First-principles data

| compound | case | functional | remark | Δ(2γ_int) per solute atom in the Rice-Wang model, solute in the as-cleaved position (negative = embrittling) [eV] |
|---|---|---|---|---|
| F at the Σ17(410)[001] STGB in fcc Cu | Γ = 1/0.79 atoms/nm² | PBEsol | only its sign in r2SCAN was checked against measurements | -1.42 |